Simulation summary

DD-PBE0 on r2SCAN+rVV10 geometries gives a rutile (101) TiO2/SnO2 SL (2 and 1 cation planes in turn, stress-free, space group P21/c) (remark: not checked against measurements; the rutile cell can't hold a distortion that may lower it) a calculated energy band gap of 3.76 eV. HSE06 hybrid DFT gives the Li_Mg defect in cubic magnesium oxide in Fm-3m, cubic (in its lowest form at each charge) (remark: not checked against measurements) an elastic dipole P at charge -1, Fermi level at the valence band maximum, with Pij = P δij (positive for expansion of the host) of 0.3 eV. ωB97M-V//ωB97X-D3(BJ) predicts that gas-phase dissociative attachment (e + SeO2(OH) → OH⁻ + SeO2) (remark: not checked against measurements) has a thermodynamic threshold (T = 0 K) of -0.66 eV. rev-vdW-DF2 gives solid Rh(C8H12)(C7H7O) (C8H12 has SMILES CC1=C(C)C(C)=C1C, C7H7O has SMILES CC([O-])=C1C=CC=C1) (molecular crystal, space group P-1, 2 formula units per primitive cell, hypothetical packing copied from the Co analogue) a density of 1.572 g/cm^3. r2SCAN meta-GGA gives a free-standing (0001) slab, 0.64 nm thick, of hexagonal ruthenium in P63/mmc, hexagonal (3 atomic layers, with 7.9 F atoms/nm² adsorbed in an ordered layer on the top face, 300 K, current along [11-20]) (remark: not checked against measurements) a ballistic conductance per unit width at E − EF = -0.2 eV of 11.4 G₀/nm, a ballistic conductance per unit width at E − EF = -0.1 eV of 11.6 G₀/nm, a ballistic conductance per unit width at E − EF = +0.1 eV of 11.8 G₀/nm and a ballistic conductance per unit width at E − EF = +0.2 eV of 11.9 G₀/nm. r2SCAN+rVV10 predicts that a lone Ir adatom on an W-doped Ir(111) surface (1/4 of top-layer sites substituted) (remark: the added element's arrangement is assumed) has a dTS(ad–Ir), shortest, lowest-barrier hop of 2.41 angstrom, a height above the topmost atom of the clean surface at the saddle point of the lowest-barrier hop of 1.93 angstrom, a Bader charge at the transition state for the most favourable hop of -0.13 e and an absolute Hirshfeld spin moment of the adatom at the saddle point of the easiest hop of 1.25 μB. harmonic transition-state theory on optB88-vdW//rev-vdW-DF2 predicts that OCCHCO(ads) → CHCO(ads) + CO(ads) on Co(0001) (remark: the same calculation in rev-vdW-DF2 missed its lab check on barriers) has a base-10 logarithm of the forward reaction rate constant in s⁻¹ at 200 °C of 8.9, a base-10 logarithm of the forward reaction rate constant in s⁻¹ at 300 °C of 9.8, a base-10 logarithm of the forward reaction rate constant in s⁻¹ at 400 °C of 10.4 and a base-10 logarithm of the per-site reverse rate constant in s⁻¹ at 300 °C and unit coverages of 1.5. r2SCAN+rVV10 gives Al adatom on a free-standing 1H-MoSe2 monolayer with a V_Se2 column vacancy (top and bottom Se of the same column missing) (where it lands) a Bader charge of Al of 0.49 e, a Hirshfeld-partitioned spin magnetization on Al of 0.02 μB, a total spin moment of the cell of 1 μB and a d_min(Al–Mo) of 3.03 angstrom.